Simulation summary

GaAs, Si incorporated on the Ga sublattice adjacent to a vacancy on the As sublattice, most stable configuration of each charge state | DD-r²SCAN | relaxation volume ΔV$_{rel}$ of the 0 charge state: -16.7 Å³ | biaxial strain coefficient of the defect formation energy ((001) plane, tensile positive), lowest value over all orientations, charge state 0: 42 meV/% | largest (most positive or least negative) strain derivative of the formation energy among defect orientations, (001) biaxial tension, q = 0: 184 meV/% | minimum ∂E$_{form}$/∂ε over orientations, uniaxial tension along [110] with lateral relaxation, charge state 0: -7 meV/% | rate of change of the formation energy with uniaxial-stress tensile strain along [110], q = 0, highest value over orientations: 166 meV/%
wurtzite BeO [P6$_3$mc], N at an interstitial site, at the lowest point of the migration energy curve | PBEsol (remark: not checked against measurements) | charge-state -3 relaxation volume, Fermi level pinned to the valence band edge: 23.2 Å³ | defect relaxation volume in charge state -3 at E$_F$ = E$_{CBM}$: 0.1 Å³
rutile GeO2 [P42/mnm], interstitial Ag, in the lowest form on its migration path | r2SCAN (remark: a rival form or path lies close; not checked against measurements) | charge-state +1 relaxation volume, Fermi level pinned to the valence band edge: 21.2 Å³ | defect relaxation volume in charge state +1 at E$_F$ = E$_{CBM}$: 29.4 Å³
monoclinic ZrO$_2$, Si incorporated on the Zr sublattice adjacent to Y incorporated on the Zr sublattice, most stable configuration of each charge state | DD-r²SCAN (remark: not checked against measurements) | charge-state -1 relaxation volume, Fermi level pinned to the valence band edge: 12.7 Å³ | defect relaxation volume in charge state -1 at E$_F$ = E$_{CBM}$: 12.4 Å³ | change in formation energy per unit tensile biaxial strain in the (001) plane for charge state -1 with the Fermi level at the valence band maximum: 12 meV/% | dE_f/dε (uniaxial stress ∥ [100], tensile ε > 0, q = -1, E$_F$ = E$_{VBM}$): -75 meV/%
alpha-quartz SiO2 [P3221], Sn on Si's site next to a vacancy of O, in its lowest form at each charge | HSE06 (remark: not checked against measurements) | charge-state -1 relaxation volume, Fermi level pinned to the valence band edge: 11.2 Å³ | defect relaxation volume in charge state -1 at E$_F$ = E$_{CBM}$: -5.6 Å³
NiSi [Pnma], I trapped at a vacancy of Si, I next to 6 Ni and 3 Si | r2SCAN (remark: rough, from a coarse k-mesh) | V$_{rel}$: 14.5 Å³
NbAl$_3$ [I4/mmm], $\mathrm{He_{i}}$ diffusion, He surrounded by 1 Nb and 2 Al at the rate-determining saddle point for three-dimensional diffusion | r2SCAN (remark: rough, from a coarse k-mesh) | V$_{rel}$: 11.2 Å³
4H-SiC [P63mc], Sc on Si's site next to Si on C's site, in its lowest form at each charge | r2SCAN (remark: not checked against measurements) | charge-state +3 relaxation volume, Fermi level pinned to the valence band edge: 11.5 Å³ | defect relaxation volume in charge state +3 at E$_F$ = E$_{CBM}$: 12.5 Å³ | change in formation energy per unit tensile biaxial strain in the (001) plane for charge state +3 with the Fermi level at the valence band maximum: -266 meV/% | dE_f/dε for uniaxial stress ∥ [100] (ε > 0 in tension, q = +3, E$_F$ = E$_{VBM}$, min. over orientations): -166 meV/% | max ∂E$_{form}$/∂ε for [100] uniaxial stress, tension positive, maximum taken over orientations, charge state q = +3, ε$_F$ = VBM: 14 meV/%